According to RPBE//r2SCAN+rVV10, the reaction NH3(g) → NH2* + H* (dissociative adsorption) at two bonded surface atoms (bare Si and bare Si) on otherwise H-passivated Si(110) surface (1.25 nm² supercell) (remark: r2SCAN+rVV10 missed its lab check on barriers) has an activation barrier (from the adsorbed state) of 1.00 eV, a transition-state energy (relative to the separated reactants) of 0.03 eV and a reverse barrier of 1.87 eV.
According to PBEsol on rescaled r2SCAN geometries, a freestanding [111]-oriented nanowire, 0.75 nm in diameter, of rhodium silicide [P2$_{1}$3] (modeled as a periodic Rh$_{14}$Si$_{14}$ cell of 28 atoms) (remark: not checked against measurements; partly reconstructed from the ideal cut) has an excess energy over the bulk crystal (0 K) of 0.987 eV/atom and an excess energy per nominal surface area (0 K) of 2.32 J/m².
According to r2SCAN-D4/SMD//B3LYP-D4 with no outer waters, the aqueous equilibrium [SiO(OH)3]⁻ + C2H5NO2 ⇌ [Si(C2H4NO2)(OH)4]⁻ (ligand, in any protonation state: glycinate) (remark: not checked against measurements, and ωB97M-V/SMD's mean absolute error on binding constants is 8.1 log units) has a log10 of the equilibrium constant at 25 °C of -0.9.
At the rev-vdW-DF2 level, the reaction MoCp(CO)* → Mo(CO)* + (Cp)* on Mo(321) (remark: the barrier may be far too high, as the path may not begin at the reactant's lowest pose; DFT didn't follow the whole path) shows a Mo-C distance in the transition state (breaking bond) of 2.99 Å, a magnitude of the transition state's imaginary frequency (rigid slab) of 52 cm-1, a net Bader charge on the adsorbate in the transition state of -2.08 e and a zero-point correction to the forward barrier of -0.16 eV.
According to r2SCAN+rVV10, CHF$_{3}$ on amorphous Al$_{2}$O$_{3}$ with fluorine at 7.2 per nm² (adsorbed as the whole molecule, 0.90 per square nanometre) (remark: one small patch, and a learned potential made the glass; the surface is metastable, as it has a lower form) has a deformation energy of the surface of 0.19 eV, a deformation energy of the adsorbate of 0.18 eV, an interaction energy of the deformed adsorbate and surface of -1.13 eV, a nonlocal dispersion term of the adsorption energy of -0.17 eV, a zero-point energy change on adsorption of 0.03 eV and a highest harmonic wavenumber of the adsorbate of 3120 cm-1.
At the rev-vdW-DF2 level, SiHCl$_{3}$* dissociation to SiHCl$_{2}$* + Cl* on the NiSi(111) surface exposing both Ni and Si (remark: not checked against measurements) shows a reaction energy (each species adsorbed separately) of -1.39 eV.
According to HSE06 (relaxed in HSE06), oxygen interstitial (O_i) in amorphous In-Ga oxide with In:Ga = 1:1 (peroxide-type site, coordination in charge state 0: O_a (Ga 1.90 Å, In 2.18 Å, In 2.53 Å), O_b (In 2.13 Å, In 2.43 Å)) (remark: a learned potential made the glass; not checked against measurements, and a related check on crystals missed; the RPA puts such levels lower in energy; one site in one model) has a transition level below conduction band (0/-2) of 0.99 eV.
According to HSE06 on r2SCAN geometries, an O atom (bonded to 1 In, 1 Ga and 1 Zn; to 1 In, 1 Ga and 2 Zn without the defect; 3.99 Å from the defect) at interstitial H (charge +1; as a hydroxyl; nearest metals In at 2.4 Å, In at 2.6 Å, Ga at 2.7 Å, In at 3.1 Å and In at 3.3 Å) in amorphous In-Ga-Zn oxide (In:Ga:Zn = 2:2:1) (remark: such values missed their lab check; a learned potential made the glass; includes a lasting rearrangement of the glass) has a quadrupole coupling C_Q of ¹⁷O of 3.55 MHz.
According to r2SCAN, interstitial H in amorphous In-Ga oxide (In:Ga = 3:1) (180-atom sample no. 5, Fermi level at the conduction band minimum, against ½H2) (remark: a learned potential made the glass; not checked against measurements) has a formation energy at the most stable site (charge +1) of -1.64 eV and a formation energy at the most stable site (charge -1, counting only the hydride at -1) of 1.18 eV.
According to r2SCAN-D4//PBE0-D3(BJ), the gas-phase reaction Zr(NEt2)4 + NH3 → Zr(NH2)(NEt2)3 + HNEt2 (remark: not checked against measurements) has a reaction enthalpy at 298 K of -4.9 kJ/mol.
At the B3LYP-D4/C-PCM level, the second intermediate in the aqueous cleavage of the Sn-O bond of Sn(OH)3-OSn(OH)3 (a cluster model of SnO2) by H2SO4 (3 further explicit waters, etchant at 1 mol/L, its parts already together, a path on which the metal first binds the new group; at this point: with the bond whole and a new group other than water on the metal) shows a Sn-O distance (bond to the leaving group) of 2.579 Å.
According to r2SCAN, an O atom (bonded to 1 Ga and 2 Zn; 2.60 Å from the defect) at an O vacancy holding two H (charge 0; as two H on metals; the missing O was bonded to 2 In and 2 Zn; nearest metals Zn at 1.8 Å, In at 2.2 Å, In at 2.4 Å, Zn at 3.0 Å and Ga at 3.4 Å) in amorphous In-Ga-Zn oxide (In:Ga:Zn = 1:1:2) (remark: not checked against measurements; a learned potential made the glass; with the core hole its sign may differ) has an initial-state O 1s binding-energy shift (relative to its element's mean in the defect-free film) of -0.45 eV and an initial-state O 1s binding-energy shift (relative to the same atom without the defect) of 0.13 eV.
According to HSE06, a Re-on-Si substitution in beta-silicon nitride [P6$_{3}$/m] (spin magnetic moments of 2 and 1 μB in charge states +1 and 0, respectively) has a mass-weighted displacement ΔQ between the charge states (+1/0) of 1.72 amu^½ Å and a largest displacement of an atom between the charge states (+1/0) of 0.11 Å.
At the PBE0-D3(BJ)/SMD//B3LYP-D4 level, the aqueous cleavage of the Zn-O bond of Zn(OH)(H2O)2-OZn(OH)(H2O)2 (a cluster model of an oxide of In, Ga, Zn or Sn, such as IGZO or ITO) by oxalic acid (3 additional explicit waters, etchant concentration 1 mol/L, via initial coordination of the entering group to the metal) (remark: this method missed its lab check; includes the metal's uptake of water; the metal may hold too few waters; forms with a further bridge, which can be much lower, were left out) shows a Gibbs energy of the reactant complex relative to the separated reactants (25 °C) of -86.5 kJ/mol, a Gibbs energy of the first transition state relative to the separated reactants (Zn-O forms, 25 °C) of -68.8 kJ/mol, a Gibbs energy of the first intermediate relative to the separated reactants (with the bond whole and a new group other than water on the metal, 25 °C) of -87.2 kJ/mol, a Gibbs energy of the second transition state relative to the separated reactants (Zn-O forms, 25 °C) of -75.4 kJ/mol, a Gibbs energy of the second intermediate relative to the separated reactants (with the bond whole and a new group other than water on the metal, 25 °C) of -97.4 kJ/mol and a Gibbs energy of the third transition state relative to the separated reactants (Zn-O breaks, 25 °C) of -77.2 kJ/mol.
At the scalar-relativistic r2SCAN level, an isolated system of one neutral krypton atom and one neutral rubidium atom (μ < 0 if Rb is δ−, lowest-energy electronic solution found) shows a dipole moment (0.3 Å apart) of -0.42 D, a dipole moment (0.35 Å apart) of -0.63 D, a dipole moment (0.4 Å apart) of 0.23 D, a dipole moment (0.45 Å apart) of 0.18 D, a dipole moment (0.5 Å apart) of -1.96 D and a dipole moment (0.6 Å apart) of 0.43 D.
At the r2SCAN+rVV10 level, one HCl molecule in low-density amorphous form of SiO$_{2}$ (guest in the most stable position of one cell, its centre 3.27 Å from the nearest atom of the empty glass, nearest guest–host pair H–O at 2.00 Å) (remark: not checked against measurements; the glass is a bond-switching model) shows a solution energy (from the free gas, negative if bound) of -0.40 eV and a zero-point correction to the solution energy of 0.04 eV.
According to optB86b-vdW, the polar AbA BcB configuration of parallel bilayer WSe$_{2}$ (under a normal load of 1 GPa, stacking sequence read from the bottom, uppercase = anion) (remark: not checked against measurements; sensitive to the choice of valence shells) has an interlayer spacing between the facing atomic planes of 3.075 Å.
According to ωB97X-D3(BJ), the transition state (TS) of HCl(g) + Si(OH)(OSiH$_{3}$)$_{3}$(g) → H$_{2}$O(g) + SiCl(OSiH$_{3}$)$_{3}$(g) (singlet path; second reactant: a molecular model of a lone silanol; surface modeled: silica) has a Si-Cl distance (forming bond) of 2.50 Å and a Si-Cl Mayer bond order (forming bond) of 0.55.
At the optB88-vdW//rev-vdW-DF2 level, Al(CH$_{3}$)$_{3}$(a) + WCl$_{5}$(a) → Al(CH$_{3}$)$_{3}$Cl(a) + WCl$_{4}$(a) on a W(110) surface (remark: this method puts whole depositions too far uphill; a bond is so stretched that an adsorbate may be little more than its pieces) shows a reaction energy (each species adsorbed separately) of -0.90 eV.
At the HSE06 level, D019 MoRh3 [P63/mmc] (remark: not checked against measurements; this method has a lower state, which isn't used) shows a Fermi surface area summed over both spins of 32.3 Å⁻², a mean Fermi velocity of 5.09 ×10⁵ m/s and a density of states at the Fermi level of 0.676 states/(eV atom).
At the rev-vdW-DF2 level, In substituting for one Si atom at a depth of 3.0 Å in Co/Si-terminated CoSi(100) (remark: this method missed its lab check on pure metals) shows a segregation energy (from the like site 4.4 Å deep, negative if this site is favored) of -0.07 eV.
At the rev-vdW-DF2 level, the reaction RuH2(PF3)2* → RuH2(PF3)* + PF3* on Al-terminated RuAl(100) precovered with 7.4 Al per nm² (1.07 nm² cell) (remark: this method missed its lab check on clean surfaces' barriers) shows an activation barrier from the adsorbed reactant of 1.07 eV, a reverse activation barrier from the separately adsorbed products of 0.86 eV and an energy of the transition state less that on the clean surface, both relative to the gas of -0.20 eV.
According to HSE06 on r2SCAN geometries, phosphorus-doped germanium (Fd-3m) with a substitutional dopant concentration of 6.8×10²⁰ cm⁻³ (1.56 at.%) (periodic neutral impurities, r2SCAN lattice of the undoped host, spin-orbit coupling neglected, conduction band minimum taken at the L point) (remark: this method missed its lab check; the sampled k-points may miss some valleys) has a rise of the absorption edge (undoped host with as many electrons in jellium) of 0.438 eV, an optical effective mass (undoped host with as many electrons in jellium) of 0.166 m_e and a unscreened plasma energy (undoped host with as many electrons in jellium) of 2.38 eV.
According to harmonic transition-state theory on r2SCAN+rVV10//rev-vdW-DF2, the reaction AlCpI* → AlI* + (Cp)* on Al-terminated Al3Ti(110) (remark: the same calculation in rev-vdW-DF2 missed its lab check on barriers) has a log10 of the forward rate constant in s⁻¹ (200 °C) of 6.6, a log10 of the forward rate constant in s⁻¹ (300 °C) of 7.7, a log10 of the forward rate constant in s⁻¹ (400 °C) of 8.5 and a log10 of the backward rate constant in s⁻¹ (300 °C, per site at unit coverages) of 10.7.